- zircon-type lutetium orthovanadate: PBEsol minimum optical phonon frequency ω_min at the Γ point (imaginary modes negative) 93.15 cm^-1
- NaLiSc₂Se₄ in I-4, no. 82: r2SCAN minimum optical phonon frequency ω_min at the Γ point (imaginary modes negative) 63.14 cm^-1, mean high-frequency relative permittivity 4.438, long-wavelength index of refraction (isotropic average) 2.107, linear birefringence (e-ray index minus o-ray index) 0.049
- CaLaAuCu in P3m1: PET-OMat-S (machine-learned potential) minimum optical phonon frequency ω_min at the Γ point (imaginary modes negative) 55.20 cm^-1
- PbCdSn2Te4 in P2/m, -2.4% uniaxial strain along [001], other dimensions held: r2SCAN minimum optical phonon frequency ω_min at the Γ point (imaginary modes negative) 19.57 cm^-1